DFT results

## Pd2SbY in P6_3/mmc, hexagonal
SevenNet-0 (machine-learned potential) results
lowest optical phonon at the zone centre (negative if imaginary): 50.52 cm⁻¹

## AgBaSi in P2_13, cubic
PBEsol results
lowest optical phonon at the zone centre (negative if imaginary): 60.59 cm⁻¹